Computed values

1. Br|Si2Ge2|CN with 6×10¹² electrons per cm²: r²SCAN Stark shift of Eg -142 meV
2. KSr2PdH5 [I4/mcm]: r²SCAN net magnetic moment μ 0.00 Bohr magnetons per atom
3. K2Pd6Sb [C2/m], (001) surface: r²SCAN γ_surf 0.72 J m-2
4. GaSb, doped with 10^18.93 cm⁻³ Cd, grown at 520 °C with anion share 0.5: HSE (33% exact exchange) defect energies in mass action (remark: an upper limit) log₁₀ of the concentration of compensating charges in cm⁻³ 12
5. TaMg2Ag3O6 [P6322]: r²SCAN formation enthalpy -2.02 eV atom⁻¹
6. NaKSO4 [P3m1]: r²SCAN ρ 2.72 g/cm^3, signed distance to the hull of all other phases (positive above) 14 meV/atom, E_coh 4.32 eV atom⁻¹
7. Y2O2Te (001) surface [I4/mmm], a different cut: r²SCAN+rVV10 (remark: may be polar) γ_surf 1.83 J m-2
8. Hg2PbF6 [Immm], element: F, temperature: 800, vacancies: 0: PET-MAD, by classical dynamics log10 of the F tracer diffusivity D* (or its upper limit) from 800 K MD simulations of the pristine crystal with a universal ML force field -4.84 cm²/s, log ionic conductivity log₁₀ σ_F at 800 K, or its upper bound, from universal-potential MD simulations of the ideal crystal 0.57 S/cm, activation energy for F diffusion in the perfect crystal from MD with a universal potential 0.30 eV
9. NaHoAl4C4 [P-3m1]: r²SCAN formation enthalpy -0.30 eV atom⁻¹
10. ScCuGa3 [I4mm]: r²SCAN formation enthalpy -0.39 eV atom⁻¹
11. NiSc3C4 [Immm]: r²SCAN ρ 4.52 g/cm^3, signed distance to the hull of all other phases (positive above) -11 meV/atom, E_coh 6.44 eV atom⁻¹, DOS(EF) 0.21 per eV per atom
12. Mg2CuO2F [R-3m]: DD-r²SCANH with spin-orbit coupling difference between the lowest direct and fundamental band gaps (E_dir − Eg) in DD-r2SCANH 1.36 eV